First-principles data

L12 Zr3Al, at p = 6 GPa; DFT (PBEsol); electron-phonon coupling constant λ 0.400; electrons' mean free path at 300 K 5.174 nm
Zr2TiN (zirconium titanium nitride) in P6_3/mmc; r2SCAN meta-GGA; density of states within about 0.2 eV of the Fermi level 0.749 states/eV per atom
intermetallic Sc4AgRh3 in Im-3m; DFT (PBEsol); bulk modulus 137 GPa
TaGe (tantalum germanide) in P6_3/mmc; r2SCAN meta-GGA; density of states within about 0.2 eV of the Fermi level 0.832 states/eV per atom